Compound; Symmetry; Case; Method; Remark; Energy of formation [eV]
Nb2CN; R-3m; neutral C on the N site (CN), 28-atom supercell, referenced to the pure elements; r²SCAN; -; 1.1
Ge2STe; R3m; neutral vacant S site (VS), 28-atom supercell, referenced to the pure elements; rev-vdW-DF2; -; 2.5
TiO2 (titanium oxide); Fd-3m; neutral vacant Ti site (VTi), O-rich environment, 24 atoms per supercell; r2SCAN+rVV10; -; 9.0
InGaAlN3 (indium gallium aluminum nitride); P3m1; neutral Al on the Ga site (AlGa) (site 1 of 2), 36-atom supercell, referenced to the pure elements; SevenNet-l3i5+D3(BJ) (machine-learned potential); -; -1.7
HfZr3S8 (hafnium zirconium sulfide); P1; neutral vacant Zr site (VZr) (site 1 of 3), 24-atom supercell, referenced to the pure elements; SevenNet-0 (machine-learned potential); -; 6.0
TiIrO4 (titanium iridium oxide); Cmmm; neutral vacant O site (VO) (next to 1 Ir and 2 Ti), 24-atom supercell, referenced to the pure elements; SevenNet-0 (machine-learned potential); -; 3.1
GeSi3O8; Immm; neutral O vacancy (site 2 of 3), 36-atom cell, from the pure elements; PBE; -; 6.3
zincite (ZnO); -; neutral O interstitial (O_i), Zn-rich environment, 36 atoms per supercell; PW91; doubtful: it includes the strain energy of another functional's geometry; 4.8
BiSbSTe2; -; neutral Sb-on-Te antisite (next to 1 Bi and 2 Sb) in a sheet, 20-atom cell, from the pure elements; PBEsol; doubtful; 1.2
Al2TeSe; -; neutral Se-on-Te antisite in a sheet, 36-atom cell, from the pure elements; MACE-MPA-0+D3(BJ) (machine-learned potential); -; -0.9
Cd2SSe; P4/mmm; neutral S on the Se site (SSe), 32-atom supercell, referenced to the pure elements; PET-MAD-S 1.6 (machine-learned potential); -; -0.2
CuAu-I-type Ga2AsSb; -; neutral interstitial F (F_i), 32-atom supercell, referenced to the pure elements; PET-MAD-S 1.6 (machine-learned potential); -; -2.0
SiGe; Ama2; neutral vacant Ge site (VGe) (next to 3 Ge and 1 Si), Ge-rich environment, 32 atoms per supercell; r²SCAN; doubtful; 3.0
NbWS4 (niobium tungsten sulfide); P-6m2; neutral vacant W site (VW), 24-atom supercell, referenced to the pure elements; PBE+D3(BJ); -; 6.3
Al2SeS; P-6m2; neutral S on the Al site (SAl) (next to 1 Al and 3 Se), 72-atom supercell, referenced to the pure elements; PBE+D3; doubtful: it includes the strain energy of another functional's geometry; 2.3
Pb4SnSe2Te3; Cm; neutral vacant Te site (VTe) (site 3 of 3), 30-atom supercell, referenced to the pure elements; r²SCAN; -; 2.2
MgCr2O4; Fd-3m; neutral Mg-on-Cr antisite, 28-atom cell, from the pure elements; PBE; not the ground state; -1.5
Mg2SSe; R-3m; neutral Mg interstitial, 28-atom cell, from the pure elements; r²SCAN; doubtful: it includes the strain energy of another functional's geometry; 4.5
alumotantite (AlTaO4); -; neutral vacant Al site (VAl), 48-atom supercell, referenced to the pure elements; r²SCAN; -; 13.2
InGa3N4 (indium gallium nitride); P3m1; neutral vacant Ga site (VGa) (site 2 of 3), 32-atom supercell, referenced to the pure elements; SevenNet-0 (machine-learned potential); -; 6.9
Nb4CoP (niobium cobalt phosphide); P4/mcc; neutral vacant Nb site (VNb), 24-atom supercell, referenced to the pure elements; PBEsol; doubtful: it includes the strain energy of another functional's geometry; 3.5
PdNiSi2; Pmn21; neutral Si vacancy (site 2 of 2), 32-atom cell, from the pure elements; r²SCAN; -; 0.8
Lu-Ni-Sn compound LuNi4Sn; F-43m; neutral Lu on the Ni site (LuNi), 24-atom supercell, referenced to the pure elements; PET-OMat-S (machine-learned potential); -; 1.2
spinel MnRh2O4; -; neutral vacant Rh site (VRh), 28-atom supercell, referenced to the pure elements; PBEsol; doubtful; 0.2
Al3InSb2As2; Pmm2; neutral In vacancy, 32-atom cell, from the pure elements; PBEsol; -; 2.1
Mg4S2SeTe; P3m1; neutral vacant Mg site (VMg) (next to 3 S and 1 Se), 32-atom supercell, referenced to the pure elements; PBE; -; 4.8
Al3PAsSb; P3m1; neutral vacant As site (VAs), 24-atom supercell, referenced to the pure elements; MACE-MPA-0 (machine-learned potential); -; 3.3
Si4Ge3C; P-43m; neutral vacant C site (VC), 32-atom supercell, referenced to the pure elements; PET-MAD-S 1.6 (machine-learned potential); -; 0.9
SnGe2N4; Pm; neutral Ge on the Sn site (GeSn) (site 2 of 2), 28-atom supercell, referenced to the pure elements; MACE-MPA-0 (machine-learned potential); -; -1.2
Mg2ZnO3 (magnesium zinc oxide); P-3m1; neutral Mg on the Zn site (MgZn), 48-atom supercell, referenced to the pure elements; PBEsol; -; -2.8
Al2InGa3Sb6 (aluminum indium gallium antimonide); Cm; neutral In on the Sb site (InSb) (site 3 of 4), 36-atom supercell, referenced to the pure elements; r2SCAN+D4; doubtful: it includes the strain energy of another functional's geometry; 1.8
InGaAl2N4; Pm; neutral Cu interstitial, 32-atom cell, from the pure elements; PBEsol; -; 4.6